{"formula": "Co12Ni9Te4", "sg": "Cmcm", "xc": "DFT-r2SCAN", "mean atomic volume [Å³/atom]": 14.3}
{"formula": "monoclinic RuP4O11", "sg": "P21/c, #14", "xc": "r²SCAN+rVV10", "mean atomic volume [Å³/atom]": 12.5}
{"formula": "Ca4La5Ge10", "sg": "Cmmm", "xc": "DFT-r2SCAN", "mean atomic volume [Å³/atom]": 25.6}
{"formula": "triclinic Zn30SiTe29", "sg": "P1, #1", "xc": "DFT-r2SCAN", "mean atomic volume [Å³/atom]": 28.3}
{"formula": "monoclinic LaAgBi22Al8O48", "sg": "Pm, #6", "xc": "r²SCANh", "mean atomic volume [Å³/atom]": 15.1}
{"formula": "monoclinic Zn2P2S6", "sg": "C2/m, #12", "xc": "r²SCAN+rVV10", "mean atomic volume [Å³/atom]": 19.8}
{"formula": "orthorhombic Ti4Sn11WO32", "sg": "Fmm2, #42", "xc": "r²SCANh", "mean atomic volume [Å³/atom]": 11.5}
{"formula": "orthorhombic MgSiSe3", "sg": "Cmc21, #36", "xc": "rev-vdW-DF2", "mean atomic volume [Å³/atom]": 24.0}
{"formula": "orthorhombic YGe3", "sg": "Cmcm, #63", "xc": "DFT (LDA)", "mean atomic volume [Å³/atom]": 19.5}
{"formula": "tetragonal NaCeGe2N4", "sg": "I-4, #82", "xc": "DFT-r2SCAN", "mean atomic volume [Å³/atom]": 13.3}
{"formula": "tetragonal NaTa12Nb4W5TeSe", "sg": "P4mm, #99", "xc": "DFT-r2SCAN", "mean atomic volume [Å³/atom]": 18.0}
{"formula": "tetragonal Cu2MoO4", "sg": "I41/amd, #141", "xc": "r²SCANh", "mean atomic volume [Å³/atom]": 14.6}